Crystal	Symmetry	Case	Method	Remark	Result	experiment
Sc3HfPd4	R-3m	-	HSE06	-	computed energy band gap 0.0 eV	-
C38-type manganese aluminum germanide	-	-	PBEsol	-	net magnetization 0.6 μB/atom	saturation moment per atom = 0.567 μB (Cu2Sb type, spontaneous moment)
MoPd12Sn3	P4/mmm	Sb substituting for Sn (site 1 of 2), 1 in 6	MS0	doubtful: it includes the strain energy of another functional's geometry	substitutional energy 0.6 eV	-
Al3 As5 Ga3 P1	R3	-	PET-OMat-S (machine-learned potential)	-	C44 34.22 GPa; largest normal-mode wavenumber at the simulation cell's Brillouin-zone center 381.9 1/cm; polycrystalline Poisson's ratio ν (Hill average) 0.239; Vickers hardness (empirical model) 6.118 GPa; vL (polycrystal) 5.331 km/s; transverse sound velocity vt of the polycrystalline aggregate 3.122 km/s	-